Calculated properties

VB3 [R-3m] was studied in DFT (r2SCAN), where its mean interband ε2 from 800 to 2500 nm equals 45.
Within r2SCAN+rVV10, BaLaIr [P-3m1] is found to have a mean interband ε2 from 800 to 2500 nm of 21.